Computed values

Task: estimate the DFT-r2SCAN result for ordered Mg₀.₂Hg₀.₈O (I-4).
Answer: highest phonon frequency at q = 0 for the cell used in the calculation 511.8 cm-1

Q: What does SevenNet-0 (machine-learned potential) give for CaBaSbH (P-6m2)?
A: The highest phonon frequency at q = 0 for the cell used in the calculation is 772.3 cm-1.

Task: estimate the PBEsol+D3 result for MgHgTeSe (Pmm2).
Answer: highest phonon frequency at q = 0 for the cell used in the calculation 303.2 cm-1 and excess enthalpy over a mechanical mixture of P-4m2 MgHgTe₂ and P-4m2 MgHgSe₂ 10.89 meV per atom

Task: estimate the SevenNet-l3i5 (machine-learned potential) result for Cu₄NiCo (P4/mmm).
Answer: highest phonon frequency at q = 0 for the cell used in the calculation 328.9 cm-1

Q: What does MACE-MPA-0 (machine-learned potential) give for GaCu₂Pt₂Ni (P2/m)?
A: The highest phonon frequency at q = 0 for the cell used in the calculation is 229.8 cm-1 and the excess enthalpy over a mechanical mixture of Cmmm Ni₃Cu₂Ga and Cmmm Pt₃Cu₂Ga is -19.12 meV per atom.

Q: What does DFT-HSE06 give for ordered Zn₀.₅Cd₁.₅As₂O₇ (C2)?
A: The highest phonon frequency at q = 0 for the cell used in the calculation is 967.5 cm-1.

Task: estimate the rVV10 result for AlInTeS₂ (Cm).
Answer: highest phonon frequency at q = 0 for the cell used in the calculation 425.2 cm-1

Q: What does optPBE-vdW give for C₂BiSbO₆ (R3m)?
A: The highest phonon frequency at q = 0 for the cell used in the calculation is 1423 cm-1.

Task: estimate the DFT-r2SCAN result for cubic BaTiO3 (Pm-3m).
Answer: highest phonon frequency at q = 0 for the cell used in the calculation 749.0 cm-1

Q: What does DFT-PBEsol give for PbK₂Se₂O₈ (R-3m)?
A: The highest phonon frequency at q = 0 for the cell used in the calculation is 875.8 cm-1.

Task: estimate the MACE-MPA-0+D3(BJ) (machine-learned potential) result for SnO₂ (P6₃22).
Answer: highest phonon frequency at q = 0 for the cell used in the calculation 825.2 cm-1

Q: What does MACE-MPA-0 (machine-learned potential) give for CoNiGaHg (Pmmm) (remark: doubtful: it relaxed to a cell whose proportions differ from the given one's by over 8%)?
A: The highest phonon frequency at q = 0 for the cell used in the calculation is 240.7 cm-1 and the excess enthalpy over a mechanical mixture of P4/mmm CoNiGa₂ and P4/mmm CoNiHg₂ is 77.92 meV per atom.

Q: What does DFT-PBEsol give for BiRbFr₂H₆ (Fm-3m)?
A: The highest phonon frequency at q = 0 for the cell used in the calculation is 1226 cm-1, the ν_H is 0.269, the aggregate compressional wave velocity V_P is 2.267 km/s, the isotropic aggregate V_S is 1.275 km/s and the Debye temperature (elastic) is 147.3 K.

Task: estimate the DFT-r2SCAN result for PbSnScLiO₆ (R3).
Answer: highest phonon frequency at q = 0 for the cell used in the calculation 638.3 cm-1 and excess enthalpy over a mechanical mixture of R3 LiScPb₂O₆ and R3 LiScSn₂O₆ 4.314 meV per atom

Q: What does DFT-r2SCAN give for GaLuRb₂Cl₆ (R-3)?
A: The highest phonon frequency at q = 0 for the cell used in the calculation is 278.2 cm-1.

Task: estimate the r2SCAN+D3(BJ) result for As₄SeS₃Br₄ (Cm).
Answer: highest phonon frequency at q = 0 for the cell used in the calculation 358.9 cm-1

Task: estimate the PET-OMat-S (machine-learned potential) result for Y2Pd2CdHgGe4 (C222).
Answer: highest phonon frequency at q = 0 for the cell used in the calculation 262.3 cm-1

Q: What does SevenNet-0 (machine-learned potential) give for cubic antiperovskite MgNi₃C?
A: The highest phonon frequency at q = 0 for the cell used in the calculation is 490.2 cm-1.

Q: What does DFT (LDA) give for chalcopyrite CdGeAs₂ (I-42d)?
A: The highest phonon frequency at q = 0 for the cell used in the calculation is 264.2 cm-1.

Q: What does r2SCAN+D3(BJ) give for As₃PS₆ (P2₁)?
A: The highest phonon frequency at q = 0 for the cell used in the calculation is 473.4 cm-1 and the excess enthalpy over a mechanical mixture of P21/c As₂S₃ and P21/c P₂S₃ is -1.107 meV per atom.

Task: estimate the DFT-PBEsol result for Ba₂GeO₄ (Pnma).
Answer: highest phonon frequency at q = 0 for the cell used in the calculation 746.9 cm-1

Task: estimate the PET-OMat-S (machine-learned potential) result for PdCo₃Nb₂ (C2).
Answer: highest phonon frequency at q = 0 for the cell used in the calculation 259.5 cm-1

Q: What does optB88-vdW give for Sn₃CaSe₄ (Pm-3m)?
A: The highest phonon frequency at q = 0 for the cell used in the calculation is 155.1 cm-1.

Task: estimate the DFT-r2SCAN result for CaY2O4 (Fd-3m).
Answer: highest phonon frequency at q = 0 for the cell used in the calculation 560.5 cm-1